NaPaOS2 (Cmcm) / DFT (r2SCAN) / calculated energy band gap: 1.2 eV
BiLa₄Se₃ (Pmmm) / r2SCAN+rVV10 / plasma frequency ω_p: 3.98 eV / rms band velocity at the Fermi level: 5.88 ×10⁵ m/s / product of resistivity and mean free path: 18.8 ×10⁻¹⁶ Ω m² / lowest plasma frequency ω_p: 3.10 eV / largest principal plasma frequency: 4.60 eV / best-axis ρλ: 14.7 ×10⁻¹⁶ Ω m²
NiCd₂Rb₃F₉ (P3̄m1) / hybrid DFT (HSE06) / maximum absolute site-projected moment within Ni spheres: 1.76 μ_B
rock-salt SnSb / r2SCAN+rVV10 / CIELAB lightness L*: 93 / redness (a*): 0.00 / CIE 1976 b* coordinate: -1 / C* (CIELAB color): 1